{"compound": "zinc-blende InP", "space_group": "F-43m", "system": "Sn on In's site next to a vacancy of P, charge +1, spin 1/2, about Cs symmetry, nucleus: P with 3 In at 2.56 to 2.57 Å and 1 Sn at 2.61 Å, 4.91 Å from the atom with the most spin, mean of 2 alike", "method": "r2SCAN on HSE06 geometries", "remark": "this charge is never the stable one", "net spin on the atom (in its Voronoi cell) [electrons]": 0.054}